1. Ag3Cu2 in P4/nmm: MACE-MPA-0 (machine-learned potential) (remark: without LO-TO splitting) highest phonon wavenumber at q = 0 (without LO–TO splitting) 212 cm⁻¹
2. Hf2O8TiW in Immm: SevenNet-l3i5 (machine-learned potential) (remark: without LO-TO splitting) highest phonon wavenumber at q = 0 (without LO–TO splitting) 722 cm⁻¹
3. CoCuPdSn in P3m1: MACE-MPA-0 (machine-learned potential) (remark: without LO-TO splitting) highest phonon wavenumber at q = 0 (without LO–TO splitting) 234 cm⁻¹
4. Au4Fe in I4/mmm: PET-OMat-S (machine-learned potential) (remark: without LO-TO splitting) highest phonon wavenumber at q = 0 (without LO–TO splitting) 207 cm⁻¹
5. BiCa2MgSb in Cmc2_1: DFT (PBEsol) (remark: without LO-TO splitting) highest phonon wavenumber at q = 0 (without LO–TO splitting) 257 cm⁻¹
6. MoTaW2 in P4mm: DFT (PBEsol) (remark: without LO-TO splitting) highest phonon wavenumber at q = 0 (without LO–TO splitting) 249 cm⁻¹
7. Ge3Mo2 in C2/m: MACE-MPA-0 (machine-learned potential) (remark: without LO-TO splitting) highest phonon wavenumber at q = 0 (without LO–TO splitting) 242 cm⁻¹
8. Al6Ni3Pt in P3m1: EAM (force field) (remark: without LO-TO splitting) highest phonon wavenumber at q = 0 (without LO–TO splitting) 340 cm⁻¹
9. Rb2H2Te in C2/c: PET-OMAD-S (machine-learned potential) (remark: without LO-TO splitting) highest phonon wavenumber at q = 0 (without LO–TO splitting) 4078 cm⁻¹
10. NbTa2W3 in Cmmm: DFT (PBEsol) (remark: without LO-TO splitting) highest phonon wavenumber at q = 0 (without LO–TO splitting) 247 cm⁻¹
11. Al2BaPdPt in Cmme: DFT (PBEsol) (remark: doubtful: it relaxed to a cell whose proportions differ from the given one's by over 8%; without LO-TO splitting) highest phonon wavenumber at q = 0 (without LO–TO splitting) 281 cm⁻¹
12. Hf6SnC in R-3: PET-OMAD-S (machine-learned potential) (remark: without LO-TO splitting) highest phonon wavenumber at q = 0 (without LO–TO splitting) 602 cm⁻¹